First-principles data

When CsNO$_{2}$ (#5) is calculated with PBEsol, the ρ$_{calc}$ is 3.057 g/cm^3, the avg. NN distance r$_{NN}$ is 1.717 angstrom, the lattice parameter a is 7.969 angstrom, the lattice constant b is 5.170 angstrom, the cell length c is 5.046 angstrom and the lattice angle β of the conventional cell is 110.8 °. Experimentally, CsNO2 (cubic, Pm-3m) has a density of 3.5 g/cm³.
We ran r²SCAN+D3(BJ) on Hf$_{2}$SnS$_{4}$Te$_{2}$ (#8) and found that its ρ$_{calc}$ is 5.840 g/cm^3, its avg. NN distance r$_{NN}$ is 2.600 angstrom, its lattice parameter a is 14.37 angstrom, its lattice constant b is 3.704 angstrom, its cell length c is 9.788 angstrom and its lattice angle β of the conventional cell is 110.3 °.